AM05 gives hexagonal Ti<sub>2</sub>PBr in P-6m2 a DOS within ~0.2 eV of E<sub>F</sub> of 0.611 states/eV per atom and a mean Fermi speed of 2.246 10⁵ m/s.
PET-OMat-S (machine-learned potential) gives tetragonal AuIn<sub>3</sub> in I4/mmm an enthalpy of formation of -0.03 eV per atom.
rSCAN gives monoclinic ordered Sb<sub>2</sub>SeS<sub>0.5</sub>Te<sub>1.5</sub> in Cm (remark: doubtful: the average over energy may be far from the value at the Fermi level itself, and can even change the other way) a DOS within ~0.2 eV of E<sub>F</sub> of 0.177 states/eV per atom.
r²SCAN+rVV10 predicts that trigonal VSTe in P3m1 (on the lattice of HfSTe) has a DOS within ~0.4 eV of E<sub>F</sub> of 0.760 states/eV per atom, a spin polarization ratio near the Fermi energy of 69.99 % and a maximum site-projected spin moment of 1.615 μB.